CsGeSbBr₆ in #149; HSEsol; theoretical band gap 3.39 eV
Zr₂CoNi in #11, Al atom occupying a Co lattice site (Al_Co), 25% Al; r2SCAN; density of states within about 0.4 eV of the Fermi level 0.721 states/eV per atom
Os3O6Br5Cl in Fmm2; r²SCAN+D3(BJ); theoretical band gap 0.00 eV
ScAgZn2 in Fm-3m, (110) surface, 4.5 Å film; r2SCAN; work function 4.08 eV
Pd2AsTe in P21/c, Sn substituting for As, 1 in 8; HSE06 (remark: doubtful: it includes the strain energy of another functional's geometry); substitution energy -0.53 eV
layered perovskite Sr₂VO₄, La atom occupying a Sr lattice site (La_Sr), 1 in 10; r²SCAN+rVV10; density of states within about 0.4 eV of the Fermi level 0.236 states/eV per atom; spin polarisation near the Fermi level 96.46 %; net spin moment of the cell 6 μB; largest spin moment on one atom 1.141 μB
trititanium aluminide in #223, Hg atom occupying an Al lattice site (Hg_Al), 1 in 8; PBEsol; substitution energy -0.02 eV
(101) Ag₄Cu surface in #87, 10.0 Å film; r2SCAN; surface energy 1.19 J/m²
IrPt₂CuAl₈ in #21, neutral vacancy on the Pt sublattice (V_Pt) (next to 8 Al and 2 Ir), 36-atom cell; r²SCAN+SOC; density of states within about 0.4 eV of the Fermi level 0.376 states/eV per atom
In₃Ga₂Al₃As₈ in #16, Sn atom occupying an In lattice site (Sn_In) (site 2 of 3), 1 in 6; HSE06 (remark: doubtful: it includes the strain energy of another functional's geometry); substitution energy 1.47 eV
BiInSb₆Te₁₂ in #1, neutral vacancy on the Sb sublattice (V_Sb) (site 1 of 6), 40-atom cell, from the pure elements; rVV10; defect formation energy 1.80 eV
La2PTe in R3m, (11-20) surface, 12.7 Å film; BEEF-vdW; work function 3.19 eV
InSnSe₃ in #162; HSE06+D3; theoretical smallest direct gap 1.377 eV
Na₄BaAs₂ in #166; PBEsol; mean electron mass 0.08 electron masses
(0001) magnesium orthovanadate surface in #166, 9.1 Å film; PBEsol; electron affinity 5.58 eV
Ca₂LaCu₄Ga₂ in #12, neutral vacancy on the Ca sublattice (V_Ca), 27-atom cell; r2SCAN; mean outward shift of the defect site's first shell of neighbours 0.033 Å; largest shift of a host atom 0.232 Å
Sc6Zn5Sn in Cmmm; PBEsol; bulk modulus 82 GPa
Au₈AgZn₆ in #148; PET-OMat-S (machine-learned potential); shear modulus (Hill average) 19.54 GPa; Young's modulus (Hill average) 54.60 GPa; elastic constant C11 111.5 GPa; elastic constant C12 66.45 GPa; elastic constant C13 75.17 GPa; elastic constant C33 152.5 GPa
Sr₂Ir₂GaSi in #99, As atom occupying a Si lattice site (As_Si), 1 in 4; vdW-DF2; density of states within about 0.4 eV of the Fermi level 0.504 states/eV per atom
(001) IrRh₈ surface in #139, 5.7 Å film; PBEsol; work function 5.07 eV
BeO in F-43m, (110) surface, 8.1 Å film; rMGGAC; theoretical smallest direct gap 6.812 eV [expt.: bulk BeO (P63mc): band gap 10.6 eV]
Hf₂AuSi₂ in #127; r2SCAN; density 12.07 g/cm³; mean distance to the nearest neighbour 2.523 Å; lattice constant a 6.605 Å; lattice constant c 3.850 Å; mean distance from Au to its 4 nearest neighbours 2.616 Å
(101̄0) Rb₂NaP surface in #194, 13.7 Å film; HSE06; electron affinity 2.19 eV
TiNb₃CN₃ in #221, neutral vacancy on the N sublattice (V_N), 32-atom cell; SCAN+rVV10; density of states within about 0.4 eV of the Fermi level 0.424 states/eV per atom